DFT results

1. tetragonal Ag3Sn5P6 [I-42m]: r²SCAN shear modulus 28 GPa, Young's modulus 71 GPa
2. triclinic Ba3Ni6V2O8(AsO4)4 [P1]: r2SCAN+U shear modulus 45 GPa, Young's modulus 112 GPa
3. monoclinic Ca7Mn16SiAs16 [Cm]: r²SCAN shear modulus 37 GPa, Young's modulus 91 GPa
4. La4NiN2 [Cmcm]: r²SCAN shear modulus 28 GPa, Young's modulus 71 GPa
5. delta-SrSiO3: r²SCAN shear modulus 36 GPa, Young's modulus 93 GPa
6. Hf2Sb [C2/m]: r²SCAN shear modulus 48 GPa, Young's modulus 125 GPa
7. orthorhombic NdOsB4 [Pbam]: r²SCAN shear modulus 183 GPa, Young's modulus 435 GPa
8. hexagonal Ni3In2Sn [P6/mmm]: r²SCAN shear modulus 53 GPa, Young's modulus 139 GPa
9. orthorhombic La2Pd3Ge5 [Ibam]: r²SCAN shear modulus 48 GPa, Young's modulus 125 GPa
10. CaPr5C2Br9 [Cm]: r²SCAN shear modulus 11 GPa, Young's modulus 29 GPa
11. orthorhombic TiGeO4 [Pmma]: r2SCAN+U shear modulus 49 GPa, Young's modulus 137 GPa
12. tetragonal La2BeB7 [P4bm]: r²SCAN shear modulus 134 GPa, Young's modulus 310 GPa
13. tetragonal CsIr2Al9 [P4/mbm]: r²SCAN shear modulus 19 GPa, Young's modulus 51 GPa
14. MgIn8 [I4/mmm]: LDA shear modulus 7 GPa, Young's modulus 19 GPa
15. rhombohedral NaPb2BiSe2S2 [R-3m]: r2SCAN+rVV10 shear modulus 24 GPa, Young's modulus 61 GPa
16. NaTa3N4 [P-3m1]: r2SCAN+rVV10 shear modulus 123 GPa, Young's modulus 309 GPa
17. rhombohedral Ca3PbTi4O12 [R-3]: r²SCAN shear modulus 37 GPa, Young's modulus 89 GPa
18. rhombohedral Cs2Rb6K6Si4Te3F24 [R-3m]: r²SCAN shear modulus 7 GPa, Young's modulus 19 GPa
19. monoclinic Ti4GaGe3Sb3Te [Pm]: r²SCAN shear modulus 68 GPa, Young's modulus 165 GPa
20. monoclinic Ag2MgSnO4 [C2/c]: r2SCAN+rVV10 shear modulus 38 GPa, Young's modulus 105 GPa
21. tetragonal AlTaO4 [I41md]: r²SCAN shear modulus 129 GPa, Young's modulus 328 GPa
22. tetragonal Cu2ZrO4 [I41/a]: r2SCAN+U shear modulus 84 GPa, Young's modulus 223 GPa
23. orthorhombic CsHf4Ge4Te4 [Cmmm]: r2SCAN+rVV10 shear modulus 28 GPa, Young's modulus 69 GPa
24. trigonal CsY3Zr5N9 [P3m1]: r²SCAN shear modulus 106 GPa, Young's modulus 264 GPa
25. rhombohedral RbBaZrNbO6 [R-3m]: r²SCAN shear modulus 107 GPa, Young's modulus 265 GPa
26. HfMoCo2Si2 [Cmc21]: r2SCAN+rVV10 shear modulus 137 GPa, Young's modulus 342 GPa
27. rhombohedral Y2(SO4)3 [R-3c]: r²SCAN shear modulus 19 GPa, Young's modulus 49 GPa
28. cubic Ni16Si7PoO32 [P-43m]: r2SCAN+U shear modulus 84 GPa, Young's modulus 223 GPa
29. trigonal TaNbC [P3m1]: r²SCAN shear modulus 129 GPa, Young's modulus 330 GPa
30. Cr5Se8 [C2/m]: r²SCAN shear modulus 27 GPa, Young's modulus 66 GPa
31. Y2MgNSe2F [P21/m]: r2SCAN+rVV10 shear modulus 45 GPa, Young's modulus 111 GPa
32. trigonal MgSnI4 [P-3m1]: r²SCAN shear modulus 6 GPa, Young's modulus 14 GPa